Calculated properties

r2SCAN+rVV10 predicts that wurtzite Ga0.75Sc0.25N with Lu on 4.17% of the cation sites (stress-free, one quasi-random Ga34Sc12Lu2N48 cell, lowest unconstrained path found for polarization reversal in 48 formula units) has a volume per cation site (at the transition state) of 24.84 Å³, a c/a ratio (at the transition state) of 1.583 and a computed band gap (at the transition state) of 2.45 eV.
DFT (PBEsol) predicts that the polar Pca2₁ phase of ZrO₂ with 6.25 cat.% Ge (in-plane cell vectors of the polar phase's (111) plane scaled by +1% biaxial strain, own orientation of lowest energy, one special quasi-random Zr₃₀Ge₂O₆₄ cell) (remark: not checked against measurements) has an energy relative to the polar Pca21 film of 0.0 meV per formula unit.
DFT (r2SCAN) predicts that an O vacancy with added 2 H near the interface of orthorhombic Hf0.5Zr0.5O2(100) on amorphous SiO2 (located 0.7 Å inside the orthorhombic Hf₀.₅Zr₀.₅O₂ layer from interface 1) (remark: one site in one model; the passivant doesn't stay bonded at the defect; its depth differs with its charge; not checked against measurements) has a binding energy (positive if bound) relative to 2 separate atoms of interstitial H 6.2 Å into the orthorhombic Hf0.5Zr0.5O2 (Fermi level at the VBM of orthorhombic Hf0.5Zr0.5O2) of 0.48 eV.
r2SCAN+rVV10 predicts that EtSH adsorbed on α-cristobalite SiO2(101) with 4.9 single silanols per nm² (coverage 0.61 per nm², intact) has a deformation energy of the surface of 0.08 eV, a deformation energy of the adsorbate of 0.00 eV, an interaction energy of the deformed adsorbate and surface of -0.70 eV and a nonlocal dispersion term of the adsorption energy of -0.22 eV.
RPBE gives Sn-segregated Cu(111)/wz-AlN(0001) coincidence interface, Al-terminated (interfacial solute density of one atom per 0.72 nm², 13:9 surface cells in coincidence at 13.9°, AlN side strained by -2.2% and -2.2%) (remark: the same calculation in r2SCAN missed its lab check; an idealized interface, with no sites tried inside the AlN; the conductor would break within itself first) a Rice-Wang change in the work of separation per solute atom (negative if embrittling) (solute on the Cu fracture surface) of -0.82 eV.
B2GP-PLYP-D3(BJ)//ωB97X-D3(BJ) gives the gas-phase dissociative electron attachment e⁻ + SnH3(OSiMe3) → SnH3⁻ + OSiMe3 (remark: not checked against measurements) a thermochemical threshold energy at 0 K of 2.34 eV.
HSE06 on r2SCAN geometries predicts that an O atom (bonded to 1 In, 1 Ga and 2 Zn; 3.00 Å from the defect) at an O vacancy (charge 0; the missing O was bonded to 1 Ga and 2 Zn; nearest metals Ga at 1.6 Å, Zn at 1.6 Å, Zn at 2.8 Å, Zn at 3.0 Å and Zn at 3.3 Å) in amorphous In-Ga-Zn oxide (In:Ga:Zn = 2:1:1) (remark: such values missed their lab check; a learned potential made the glass) has a quadrupole coupling C_Q of ¹⁷O of 2.07 MHz.
ωB97X-D3(BJ) gives gaseous SiHBrI2 (name: bromodiiodosilane) a Hirshfeld charge on the Si atom of 0.22 e, a Hirshfeld charge on the H atom of -0.05 e, a Hirshfeld charge on the Br atom of -0.08 e and a Hirshfeld charge on each I atom of -0.04 e.
transition-state theory on ωB97M-V//r2SCAN+rVV10 predicts that the reaction CH3O3S* + H2 → MeSO3H + H* at a full inhibitor layer of methanesulfonic acid (bound by MeSO3H + OH* → CH3SO3* + H2O; 3.6 per nm²) on amorphous Al₂O₃ with 7.2×10¹⁴ OH/cm² (in-plane cell area 1.11 nm², pressure of the gas 10 Pa) (remark: r2SCAN+rVV10 missed its lab check on layers' densities and losses; one patch of a glass that a learned potential made; the reference surface relaxed to a lower form; the slab has a lower form) has a Arrhenius activation energy of desorption of the gaseous product (250 °C) of 1.19 eV and a log10 of the rate constant of desorption of the gaseous product in s⁻¹ (250 °C) of 6.5.
r2SCAN+rVV10 predicts that an unsupported 8-cation-layer (011) slab cleaved from ferroelectric o-Hf₀.₅Zr₀.₅O₂ (Pca21) (Ps along c, interleaved Hf and Zr atomic layers, double-sided H₂O adsorption, 2 per side per 37 Å² cell) (remark: not checked against measurements; it may have no barrier to the lower form; only metastable) has a mean cation Bader charge in cation layer 1 (counted from the polarization's positive face) of 2.64 e, a mean cation Bader charge in cation layer 2 (counted from the polarization's positive face) of 2.68 e, a mean cation Bader charge in cation layer 3 (counted from the polarization's positive face) of 2.66 e, a mean cation Bader charge in cation layer 4 (counted from the polarization's positive face) of 2.67 e, a mean cation Bader charge in cation layer 5 (counted from the polarization's positive face) of 2.67 e and a mean cation Bader charge in cation layer 6 (counted from the polarization's positive face) of 2.67 e.
r2SCAN with HSE06 band edges gives C incorporated on the O sublattice (C_{O}) in t-hafnium oxide (remark: an unsure finite-size correction; the host's gap may be too narrow) a transition level above valence band (+6/-2) of 3.28 eV and a transition level below conduction band (+6/-2) of 3.08 eV.
LAK on r2SCAN geometries predicts that SiGe (F-43m) at a substitutional In doping level of 2.2×10²⁰ cm⁻³ (Ge-site dopant fraction x = 0.926%) (ordered alloy, neutral dopants in a periodic supercell, undoped r2SCAN lattice parameters, without SOC) (remark: not checked against measurements) has a Fermi level below the valence band edge (undoped host with as many holes in jellium) of 0.134 eV.